Calculated properties

r2SCAN gives substitutional silver on the tin site in SnGeBi2Se5 (space group Cm) (1 in 4) a lattice parameter a of 13.20 Å, a b-axis length of 5.834 Å, a lattice parameter c of 9.409 Å, a mean dopant-site bond length (CN = 6) of 2.878 Å and a volumetric strain based on volume per atom of -2.227 %.

HSEsol predicts that the (110) surface of W2Rh3Zn (space group P4/mmm) (7.8 Å film) (remark: doubtful: it includes the strain energy of another functional's geometry) has a surface formation energy of 3.09 J/m².

SOGGA predicts that K2MgSnTe4 (space group I-42m) has a lowest Γ-point phonon frequency excluding acoustic modes (imaginary reported as negative) of 45.57 cm⁻¹.

r2SCAN predicts that Ga3P2As (space group C2/m) has a lattice parameter a of 13.11 Å, a b-axis length of 3.897 Å, a lattice parameter c of 11.08 Å, a ρ of 4.509 g/cm3, a nearest-neighbor distance averaged over all atoms of 2.334 Å and a β (conventional cell) of 115.8 °.

r2SCAN+rVV10 gives GeTiSe3 (space group R-3) a net spin moment of 0.06 μ_B/atom.

PET-OMat-S (machine-learned potential) predicts that the (110) surface of AuCu3 (space group Pmmm) (6.4 Å film) has a surface formation energy of 1.17 J/m².

optB88-vdW predicts that substitutional antimony on the palladium site in Al2Pd (space group Fm-3m) (1 in 16) (remark: doubtful) has a near-Fermi-level density of states (DOS, window half-width ≈ 0.4 eV) of 0.343 states/eV per atom.

HSEsol gives a (11-20) film of Rb4BeP2 (about 9 Å thick (on the ordered crystal's own axes), with Sn for the outermost Be) an electron affinity (EA) of 2.33 eV.

HSE06 predicts that a (110)-oriented slab of AuSc (about 14 Å thick, with Mn for the outermost Sc) has a WF of 4.01 eV.

LDA predicts that substitutional silicon on the indium site (site 4 of 4) in ordered Sc0.2In0.8N (space group Cm) (1 in 12) (remark: doubtful: it includes the strain energy of another functional's geometry) has a substitutional energy of -2.40 eV.

r2SCAN gives substitutional gold on the magnesium site in AgPt9Mg2 (space group P4/mmm) (1 in 8) a lattice parameter a of 3.943 Å, a lattice parameter c of 11.87 Å, a mean dopant-site bond length (CN = 12) of 2.804 Å and a volumetric strain based on volume per atom of 0.368 %.

LDA gives a neutral lanthanum vacancy (next to 3 Bi and 3 Te) in Bi3SnLa8Te4 (space group R-3m) (32-atom cell, from the pure elements) (remark: doubtful: it includes the strain energy of another functional's geometry) a formation energy E_f of 3.04 eV.

HSE06 predicts that Sn4InNi2Y4 (space group P-1) has a near-Fermi-level density of states (DOS, window half-width ≈ 0.4 eV) of 0.327 states/eV per atom.

N12 gives ordered Cs0.5Rb1.5PdH2 (space group Amm2) an atomic volume of 24.7 Å3/atom.

PBEsol predicts that ordered NaTa0.25Nb0.75Se1.5Te0.5 (space group Cm) (remark: doubtful) has a hole conductivity effective mass (directional harmonic mean) of 0.766 m_0.

PBEsol gives Na2Mn3Cl8 (space group R-3m) a largest atomic spin magnetic moment of 4.329 Bohr magnetons.

DD-r2SCANH predicts that a neutral Hf interstitial in Cs2HfBrI5 (space group I4mm) (36-atom cell) has a net spin magnetization integrated over the cell of 2 Bohr magnetons and a largest atomic spin magnetic moment of 0.518 Bohr magnetons.

MACE-MPA-0 (machine-learned potential) predicts that the (100) surface plane of PdSc3Ge3 (space group C2/m) (9.5 Å film) has a surface formation energy of 1.30 J/m².

HISS predicts that a (0001)-oriented slab of Ni3Nb (about 13 Å thick, with Ti for the outermost Nb) has a near-Fermi-level density of states (DOS, window half-width ≈ 0.2 eV) of 0.159 states/eV per atom.

PBEsol predicts that AuAgCu4Y6 (space group I4/mmm) has a theoretical Eg of 0.00 eV.

HSE06 predicts that the (100) surface plane of IrBaGe (space group P4/nmm) (4.2 Å film) (remark: doubtful: it includes the strain energy of another functional's geometry) has a surface formation energy of 0.85 J/m².

PBEsol gives a (101)-oriented slab of CaCl2 (about 14 Å thick, with I for the outermost Cl) a theoretical Eg of 3.80 eV.

r2SCAN predicts that Tl2LiMnH6 (space group P-3m1) has an elastic tensor component C44 of 5.53 GPa, a largest atomic spin magnetic moment of 1.712 Bohr magnetons, a Poisson's ratio (Hill) of 0.329, a polycrystalline longitudinal elastic wave velocity vl of 2.231 km s⁻¹, a vt (polycrystal) of 1.126 km s⁻¹ and a Debye temperature (elastic) of 160.4 K.

r2SCAN predicts that Ti6In2N (space group Fm-3m) has a lattice parameter a of 8.339 Å, a ρ of 6.080 g/cm3, a nearest-neighbor distance averaged over all atoms of 2.308 Å and a shortest interatomic contact of 2.125 Å.

HSE06 gives SnGe2Si2C (space group Cm) a near-Fermi-level density of states (DOS, window half-width ≈ 0.4 eV) of 0.107 states/eV per atom.

r2SCAN+rVV10 gives substitutional arsenic on the oxygen site (3-fold site) in orthorhombic CuGeO3 (1 in 18) (remark: not the ground state; doubtful: the moment doesn't fit the electron count, so bands are partly filled on this k-mesh) a net spin magnetization integrated over the cell of 4.517 Bohr magnetons and a largest atomic spin magnetic moment of 0.718 Bohr magnetons.

vdW-DF-C09 predicts that substitutional yttrium on the barium site in BaHOI (space group Pnma) (1 in 8) (remark: doubtful: differences from other cells or methods may come from unequal k-meshes, smearings or other settings) has a largest atomic spin magnetic moment of 0.610 Bohr magnetons.

HSE06 gives a neutral sulfur vacancy in La8AsSe4S3 (space group R-3m) (32-atom cell) a near-Fermi-level density of states (DOS, window half-width ≈ 0.4 eV) of 0.441 states/eV per atom.

Measurements on bulk SnO2 (rutile, P42/mnm) find a band gap of 3.6 eV (single crystal). HSE06@PBE gives the (001) surface plane of SnO2 (space group Fd-3m) (9.0 Å film) a theoretical Eg of 2.66 eV.

PBEsol gives the (110) surface plane of Ni4Fe5Mn (space group P4mm) (3.4 Å film) a surface formation energy of 2.66 J/m².

PBEsol predicts that a (001)-oriented slab of BiNiSe (about 9 Å thick, with Sb for the outermost Bi) has a nearest-neighbor distance averaged over all atoms of 2.436 Å, a vertical distance between the top and bottom atoms of 7.466 Å and a separation between a replacement atom and the closest atom in the rest of the thin film of 2.525 Å.

r2SCAN predicts that ZrNbAl4 (space group F-43m) has a lattice parameter a of 7.363 Å.